| compound | symmetry | system | theory | result |
|---|---|---|---|---|
| MnCo5Ga6 | Cmmm | in the unit cell of MnCo5Al6 | PBEsol | average nearest-neighbor distance 2.442 Å; avg. NN distance at the Ga site (8 neighbors) 2.457 Å |
| Zr2Si | I4/mcm | uniaxial ε_[110] = +2.4%, ε⊥ = 0 | r2SCAN | average nearest-neighbor distance 2.785 Å; shortest Zr nearest-neighbour distance 2.838 Å; distance from zirconium to the furthest atom in its first coordination sphere 3.618 Å |
| Ag6GeSO8 | I4_1/amd | +1% biaxial strain in (001), no Poisson relaxation | r2SCAN | average nearest-neighbor distance 1.867 Å; shortest Ge nearest-neighbour distance 1.770 Å; distance from germanium to the furthest atom in its first coordination sphere 1.770 Å |
| B2 RhFe | Pm-3m | in the unit cell of RhGa | r2SCAN | average nearest-neighbor distance 2.603 Å; avg. NN distance at the Fe site (8 neighbors) 2.603 Å |
| ferroelectric LiNbO3 | - | +4.5% shear deformation between [0001] and [11-20] | HSE06 | average nearest-neighbor distance 1.893 Å; shortest Li nearest-neighbour distance 2.008 Å; distance from lithium to the furthest atom in its first coordination sphere 2.241 Å |
| Ta2Si5C7 | R3m | on the lattice of Ti2Si5C7 | r2SCAN | average nearest-neighbor distance 1.896 Å; avg. NN distance at the Ta site (4 neighbors) 2.046 Å |
| CoNi2Al | P4/mmm | on the lattice of CoNi2Ga | PBEsol | average nearest-neighbor distance 2.484 Å; avg. NN distance at the Al site (12 neighbors) 2.498 Å |
| NiAl2 | Fm-3m | in the unit cell of NiSi2 | PBEsol | average nearest-neighbor distance 2.338 Å; avg. NN distance at the Al site (4 neighbors) 2.338 Å |
| Na2Se5 | C2/m | +0.75% shear deformation between [001] and [010] | HSE06 | average nearest-neighbor distance 2.590 Å; shortest Na nearest-neighbour distance 3.025 Å; distance from sodium to the furthest atom in its first coordination sphere 3.616 Å |
| Pb2HfZrO6 | P4/mmm | on the lattice of Pb2HfTiO6 | r2SCAN | average nearest-neighbor distance 2.177 Å; avg. NN distance at the Zr site (6 neighbors) 2.022 Å |
| RhCo5Ni4 | P3m1 | -2.25% biaxial strain in (0001), no Poisson relaxation | PBEsol | average nearest-neighbor distance 2.412 Å; shortest Ni nearest-neighbour distance 2.409 Å; distance from nickel to the furthest atom in its first coordination sphere 2.571 Å |
| delafossite CuInO2 | R-3m | +3.38% shear strain between [0001] and [11-20] | HSE06 | average nearest-neighbor distance 1.924 Å; shortest O nearest-neighbour distance 1.839 Å; distance from oxygen to the furthest atom in its first coordination sphere 1.839 Å |